crystal & space group & system & theory & remark & Zr-91 spin-dipolar hyperfine constant A$_{dip}$ (A∥ = A$_{iso}$ + 2A_dip) [MHz] \\
\hline
AlN & - & defect pair of Zr on the Al site and Sc on the Al site (ZrAl–ScAl), charge 0, spin 1/2, about C1 symmetry, nucleus: Zr with 4 N at 2.04 to 2.12 Å, part of the defect and with the most spin & DD-PBE0 on HSE06 geometries & hardly checked against measurements for such a metal; the orbital term is left out, and may be large; the isotropic part lacks core polarization & -26.4 \\
monoclinic ZrO2 & P21/c & Ti on Zr's site next to interstitial O, charge -1, spin 1/2, about C1 symmetry, nucleus: Zr with 7 O at 2.06 to 2.28 Å, 3.2 Å from the atom with the most spin & r²SCAN on HSE06 geometries & this charge is never the stable one; the isotropic part lacks core polarization; in a test radical the isotropic part was over 25% off the all-electron value & 0.23 \\
ordered Hf$_{0.5}$Zr$_{0.5}$O$_2$ & Pc & Y on the Hf site (YHf), polar orthorhombic phase, Hf and Zr in alternate (001) planes, charge 0, spin 1/2, about C1 symmetry, nucleus: Zr with 7 O at 2.03 to 2.29 Å, 2.29 Å from the atom with the most spin & PBEsol on HSE06 geometries & a lower, rearranged state exists; the defect's images may have set the spin's place; the isotropic part lacks core polarization & -0.71 \\
ZrSiO$_4$ & I4$_1$/amd & defect pair of interstitial H and a vacant O site (H$_{\mathrm{i}}$–Va$_{\mathrm{O}}$), charge -2, spin 1/2, about C1 symmetry, nucleus: Zr with 1 H at 2.02 Å and 7 O at 2.11 to 2.33 Å, 3.15 Å from the atom with the most spin & r²SCAN on HSE06 geometries & hardly checked against measurements for such a metal; the orbital term is left out, and may be large; the isotropic part lacks core polarization; in a test radical the isotropic part was over 25% off the all-electron value & -9.17 \\
monoclinic HfO$_2$ & - & defect pair of Zr on the Hf site and Ta on the Hf site (ZrHf–TaHf), charge 0, spin 1/2, about C1 symmetry, nucleus: Zr with 7 O at 2.04 to 2.28 Å, part of the defect, 3.4 Å from the atom with the most spin & HSE06 & hardly checked against measurements for such a metal; the isotropic part lacks core polarization & 0.49 \\
cubic Y2O3 & Ia-3 & F on O's site next to Zr on Y's site, charge -1, spin 1/2, on the Y site with 6 O at a mean 2.28 Å, about C1 symmetry, nucleus: Zr with 5 O at 2.07 to 2.44 Å, part of the defect, 3.94 Å from the atom with the most spin & DD-PBE0 on HSE06 geometries & hardly checked against measurements for such a metal; the isotropic part lacks core polarization & -0.19 \\